First-principles data

amorphous In-Zn mixed oxide with a molar In-to-Zn ratio of 1:5, Zn atom (bonded to 5 O; 2.77 Å from the defect) at interstitial H (charge +1; as a hydroxyl; nearest metals In at 2.5 Å, Zn at 2.5 Å, Zn at 2.6 Å, Zn at 2.8 Å and Zn at 2.8 Å) / r²SCAN (remark: such values missed their lab check; a learned potential made the glass; includes a lasting rearrangement of the glass) / ⁶⁷Zn NMR quadrupolar coupling parameter C_Q 8.3 MHz / asymmetry parameter η of the electric field gradient tensor 0.68
amorphous In-Zn mixed oxide with a molar In-to-Zn ratio of 1:1, Zn atom (bonded to 4 O; 2.05 Å from the defect) at an O vacancy with one H 3.6 Å away (charge -1; as H on metal; the missing O was bonded to 1 In and 3 Zn; the metals nearest to the vacant site are In at 2.0 Å, Zn at 2.1 Å, In at 2.4 Å, In at 2.6 Å and Zn at 3.1 Å) / LAK on r2SCAN geometries (remark: such values missed their lab check; a learned potential made the glass; it may ionize in a larger cell; metals trap two of the electrons, and in HSE06 such forms are almost never as stable as charge +1) / ⁶⁷Zn NMR quadrupolar coupling parameter C_Q 18.5 MHz
amorphous Ga-Zn oxide (Ga:Zn = 1:1), Zn atom (bonded to 5 O; 3.00 Å from the defect) at interstitial H (charge -1; as H on metal; nearest metals Ga at 1.6 Å, Zn at 2.2 Å, Ga at 2.5 Å, Zn at 2.9 Å and Zn at 3.0 Å) / HSE06 on r2SCAN geometries (remark: such values missed their lab check; a learned potential made the glass; usually not the lowest form at this charge) / ⁶⁷Zn NMR quadrupolar coupling parameter C_Q -17.3 MHz
amorphous In-Zn oxide (In:Zn = 1:2), Zn atom (bonded to 4 O at 1.95 to 1.99 Å) (the higher in coupling of 2 such), defect-free, quenched sample 7 / HSE06 on r2SCAN geometries (remark: such values missed their lab check; a learned potential made the glass) / ⁶⁷Zn NMR quadrupolar coupling parameter C_Q 22.0 MHz
amorphous 1:3:6 indium-gallium-zinc oxide, Zn atom (bonded to 4 O at 1.89 to 2.09 Å), defect-free quenched configuration #7 / r²SCAN (remark: such values missed their lab check; a learned potential made the glass; the sign means little, as η is near 1) / ⁶⁷Zn NMR quadrupolar coupling parameter C_Q -26.5 MHz / asymmetry parameter η of the electric field gradient tensor 0.99
amorphous In-Zn mixed oxide with a molar In-to-Zn ratio of 1:3, Zn atom (bonded to 5 O; 3.75 Å from the defect) at interstitial H (charge -1; as H on metal; nearest metals Zn at 1.6 Å, Zn at 1.7 Å, Zn at 2.0 Å, Zn at 2.6 Å and Zn at 3.4 Å) / HSE06 on r2SCAN geometries (remark: such values missed their lab check; a learned potential made the glass; usually not the lowest form at this charge; the sign means little, as η is near 1) / ⁶⁷Zn NMR quadrupolar coupling parameter C_Q -17.4 MHz
amorphous Ga-Zn oxide (Ga:Zn = 2:1), Zn atom (bonded to 4 O at 1.90 to 2.25 Å), defect-free, quenched sample 6 / r²SCAN (remark: such values missed their lab check; a learned potential made the glass) / ⁶⁷Zn NMR quadrupolar coupling parameter C_Q 46.5 MHz / asymmetry parameter η of the electric field gradient tensor 0.38
amorphous Ga-Zn mixed oxide with a molar Ga-to-Zn ratio of 1:5, Zn atom (bonded to 4 O; 2.86 Å from the defect) at interstitial H (charge +1; as a hydroxyl; nearest metals Zn at 2.3 Å, Zn at 2.3 Å, Zn at 2.4 Å, Zn at 2.6 Å and Zn at 2.9 Å) / HSE06 on r2SCAN geometries (remark: such values missed their lab check; a learned potential made the glass) / ⁶⁷Zn NMR quadrupolar coupling parameter C_Q -15.6 MHz